tetragonal GdYN2 (space group #123); MACE-MPA-0 (machine-learned potential); Voigt–Reuss–Hill shear modulus: 113.5 GPa; Young's modulus E in the Hill approximation: 275.7 GPa; C11: 314.9 GPa; C12: 76.92 GPa; C13: 89.46 GPa; C33: 306.0 GPa
Pd2As3P (space group P1); PET-OMat-S (machine-learned potential); Voigt–Reuss–Hill shear modulus: 35.93 GPa; Young's modulus E in the Hill approximation: 93.78 GPa; highest phonon frequency at q = 0 for the cell used in the calculation: 351.5 cm⁻¹; mixing enthalpy with respect to C2/c PdAs2 and C2/c PdP2: 17.54 meV/atom; Poisson's ratio νH in the Hill approximation: 0.305; polycrystalline P-wave velocity: 4.418 km/s